Simulation summary

1. orthorhombic MnNiRhPt (Pmmm, #47): r²SCAN mean Bader basin volume (Mn) 9.7 Å³, mean Bader basin volume (Ni) 10.8 Å³, mean Bader basin volume (Rh) 15.4 Å³, mean Bader basin volume (Pt) 17.8 Å³
2. hexagonal Ta3GeB2 (P63/mmc, #194): r²SCAN unscreened plasma energy of free electrons 4.69 eV, least unscreened plasma energy over polarisations 4.20 eV, lowest plasmon 21.02 eV, sunlight absorbed by an opaque piece 46 %, daylight through a 10 nm film 22 %, width of hyperbolic range 0.00 eV
3. tetragonal FeNiIr4Ga2 (P4/mmm, #123): r²SCAN volume 13.4 Å³ per atom
4. tetragonal ordered TiGa0.2Al0.8 (P4/mmm, #123): r²SCAN reflectance (450 nm) 50 %, reflectance (550 nm) 49 %, reflectance (633 nm) 49 %, reflectance (650 nm) 50 %
5. NaLaNb4O12 (I4/mmm): r²SCAN volume 13.6 Å³ per atom
6. orthorhombic C2H8N6O2 (Pna21, #33): r2SCAN+rVV10 shifted to the HSE06 gap refractive index at 589 nm (along a) 1.71, refractive index at 589 nm (along b) 1.60, refractive index at 589 nm (along c) 1.62
7. monoclinic Tl3YPu2S6 (C2/m, #12): HSE06 theoretical least direct gap 2.51 eV
8. orthorhombic Hf3Zr6N (Cmc21, #36): r²SCAN plasma frequency 2.53 eV, rms Fermi velocity 2.82 ×10⁵ m/s, resistivity times mean free path 22.9 ×10⁻¹⁶ Ω m², lowest plasma frequency 2.13 eV, highest plasma frequency 3.11 eV, resistivity times mean free path along best axis 15.5 ×10⁻¹⁶ Ω m²
9. cubic Sr12Ga6Al (Im-3, #204): r²SCAN mean Bader charge (Sr) 1.16 e, mean Bader charge (Ga) -1.62 e, mean Bader charge (Al) -2.81 e
10. triclinic C5H9Al3FN2O12P3 (P-1, #2): r2SCAN+rVV10 elastic constant (C11) 60.4 GPa, elastic constant (C12) 33.8 GPa, elastic constant (C13) 26.1 GPa, elastic constant (C22) 118 GPa, elastic constant (C23) 30.6 GPa, elastic constant (C33) 70.9 GPa
11. orthorhombic La2Au5Si3 (Ibam, #72): r²SCAN colour CIELAB (L*) 76, colour CIELAB (a*) -2, colour CIELAB (b*) 6, colour CIELAB (C*) 7
12. hexagonal Ca3Sn (P63/m, #176): r²SCAN colour CIELAB (L*) 78, colour CIELAB (a*) -8, colour CIELAB (b*) 2, colour CIELAB (C*) 8